Computed values

tetragonal ScTiO (P4/nmm)
functional: DFT-PBEsol
DOS near EF (about ±0.2 eV): 0.717 states/eV per atom
Voigt–Reuss–Hill shear modulus: 84.90 GPa
Hill-averaged Young's modulus: 216.0 GPa
elastic stiffness c11: 248.2 GPa
elastic stiffness c12: 108.8 GPa
elastic stiffness c13: 119.3 GPa

Mg2CuSn (F-43m)
functional: PET-MAD-S 1.6 (machine-learned potential)
lowest optical phonon frequency at Γ (imaginary shown as negative): 56.02 cm⁻¹

L12 HfPt3 (Pm-3m), -2.25% biaxial strain in the (001) plane, other dimensions held
functional: hybrid DFT (HSE06)
remark: without LO-TO splitting
top zone-centre optical mode: 190 cm⁻¹

triclinic Na4H4TeS3 (P1)
functional: optB86b-vdW
remark: doubtful: it includes the strain energy of another functional's geometry
heat of formation: -0.55 eV per atom